monoclinic Fe3Ni5 [Pm, monoclinic] | PBEsol | average distance from the Ni site to its first coordination shell: 2.538 Å